CdSO4·H2O (P21/c): theory against experiment

### Density
| source | value | notes |
|---|---|---|
| r2SCAN+rVV10 | 3.97 g/cm³ | calculated |
| DFT (r2SCAN) | 3.84 g/cm³ | calculated |
| experiment | 3.79 g/cm³ | monoclinic |
| experiment | 3.786 g/cm³ | monoclinic, 293 K |

### Formation energy
| source | value | notes |
|---|---|---|
| DFT (r2SCAN) | -1.388 eV/atom | calculated |
| r2SCAN+rVV10 | -1.428 eV/atom | calculated |
| experiment | -296.26 kcal/mol for CdSO4(H2O)1, or -1.4275 eV/atom | formation enthalpy, 298 K |
| experiment | -295.6 kcal/mol for CdSO4(H2O)1, or -1.424 eV/atom | formation enthalpy, 298 K |